DFT results

[MS0] Sr₄TiGeO₈ (Cmmm), on the lattice of Sr4SiGeO8 (remark: doubtful): hole mass (harmonic mean over directions) = 1.408 m_e
[HSE06] HfFeH (Pmma) (remark: doubtful: it includes the strain energy of another functional's geometry): formation energy = -0.14 eV/atom